| Formula | Space group | Case | Theory | Remark | Transverse orbital magnetoresistance Δρ/ρ at Bλ = 100 T nm (averaged over three axes) [%] | Transverse orbital magnetoresistance Δρ/ρ at Bλ = 1000 T nm (averaged over three axes) [%] | Longitudinal orbital MR (three-axis average, field × mean free path = 100 T nm) [%] | Longitudinal orbital MR (three-axis average, field × mean free path = 1000 T nm) [%] |
|---|---|---|---|---|---|---|---|---|
| LaMg2Pd | Cmcm | r2SCAN structure, axes a < c < b | r2SCAN + spin-orbit coupling + Boltzmann transport with a constant mean free path | not checked against measurements | 3.8 | 100 | 1.8 | 27 |
| Lu3Pt4 | R-3 | r2SCAN structure | HSE06 + Boltzmann transport with a constant mean free path | not checked against measurements | 2.7 | 61 | 1.5 | 26 |
| Li-Tl compound Li2Tl | Cmcm | relaxed using the r2SCAN functional, a the shortest axis and b the longest | LAK + Boltzmann transport with a constant mean free path | not checked against measurements | 1.6 | 37 | 0.50 | 14 |
| Cu-Be compound CuBe2 | Fd-3m | r2SCAN lattice parameters and atomic positions | r2SCAN + Boltzmann transport with a constant mean free path | not checked against measurements | 1.3 | 38 | 0.61 | 9.9 |
| Ni3Sn2 | Pnma | r2SCAN structure, axes b < a < c | PBEsol + Boltzmann transport with a constant mean free path | not checked against measurements | 4.6 | 85 | 2.4 | 34 |
| Li-Ir-In compound LiIrIn2 | Fm-3m | r2SCAN lattice parameters and atomic positions | HSE06 + Boltzmann transport with a constant mean free path | not checked against measurements | 0.36 | 14 | 0.29 | 10 |
| Sr-In-Pb compound Sr3In4Pb | Cmcm | r²SCAN geometry, a < b < c setting | HSE06 + Boltzmann transport with a constant mean free path | not checked against measurements | 3.7 | 110 | 1.0 | 13 |
| Hf-Ni-Sn compound Hf2Ni2Sn | P4/mbm | r2SCAN lattice parameters and atomic positions | HSE06 + Boltzmann transport with a constant mean free path | not checked against measurements | 1.2 | 30 | 0.88 | 18 |
| Pt2Al3 | P-3m1 | r2SCAN structure | LAK + Boltzmann transport with a constant mean free path | not checked against measurements | 0.50 | 16 | 0.20 | 5.0 |
| molybdenum platinum silicide (MoPt2Si3) | Pmc2_1 | relaxed using the r2SCAN functional, a the shortest axis and b the longest | LAK + Boltzmann transport with a constant mean free path | not checked against measurements | 0.62 | 29 | 0.18 | 6.5 |
| K-Zn-Bi compound K6ZnBi5 | Pmmn | relaxed using the r2SCAN functional, a the shortest axis and b the longest | r2SCAN + spin-orbit coupling + Boltzmann transport with a constant mean free path | not checked against measurements; without dispersion, so weakly bound layers or chains may lie too far apart; its Fermi surface is small, so slight doping could change this greatly | 2.4 | 140 | 0.71 | 14 |
| δ-Ni5Ga3 | - | crystal structure from r2SCAN, cell edges c, a, b in order of increasing length | r2SCAN + Boltzmann transport with a constant mean free path | not checked against measurements | 1.3 | 29 | 0.48 | 12 |
| Cu3Au-type Mg3In | - | r2SCAN lattice parameters and atomic positions | r2SCAN + spin-orbit coupling + Boltzmann transport with a constant mean free path | not checked against measurements | 2.2 | 47 | 1.6 | 27 |
| shandite-type Ni3Sn2S2 | - | r2SCAN lattice parameters and atomic positions | r2SCAN + Boltzmann transport with a constant mean free path | not checked against measurements | 2.0 | 50 | 1.6 | 25 |
| CsCl-type LiAg | - | r2SCAN lattice parameters and atomic positions | PBEsol + Boltzmann transport with a constant mean free path | not checked against measurements | 0.81 | 26 | 0.096 | 1.3 |
| Zr-Cd compound ZrCd | P4/nmm | r2SCAN lattice parameters and atomic positions | PBEsol + Boltzmann transport with a constant mean free path | not checked against measurements | 1.2 | 46 | 0.66 | 20 |
| L21 LuCu2In | - | r2SCAN lattice parameters and atomic positions | r2SCAN + Boltzmann transport with a constant mean free path | not checked against measurements | 1.3 | 47 | 0.81 | 14 |
| Nb3Rh | Pm-3n | r2SCAN structure | PBEsol + Boltzmann transport with a constant mean free path | not checked against measurements | 2.2 | 36 | 1.0 | 11 |
| ε-Ti2N | P42/mnm | r2SCAN structure | PBEsol + Boltzmann transport with a constant mean free path | not checked against measurements | 1.2 | 38 | 0.59 | 17 |
| CrB-type CaSi | Cmcm | crystal structure from r2SCAN, cell edges c, a, b in order of increasing length | LAK + Boltzmann transport with a constant mean free path | not checked against measurements | 0.77 | 42 | 0.29 | 9.8 |
| anti-CdI2-type Ag2F | - | r2SCAN lattice parameters and atomic positions | LAK + Boltzmann transport with a constant mean free path | not checked against measurements | 0.13 | 11 | 0.029 | 2.3 |
| Li-Au-Sn compound LiAuSn | P6_3/mmc | r2SCAN lattice parameters and atomic positions | PBEsol + Boltzmann transport with a constant mean free path | not checked against measurements | 2.3 | 51 | 1.0 | 16 |
| Li-Sn compound Li13Sn5 | P-3m1 | r2SCAN lattice parameters and atomic positions | HSE06 + Boltzmann transport with a constant mean free path | not checked against measurements | 1.7 | 59 | 1.2 | 25 |
| Ni3AuSi6 | R-3m | r2SCAN structure | LAK + Boltzmann transport with a constant mean free path | not checked against measurements | 1.2 | 49 | 1.1 | 33 |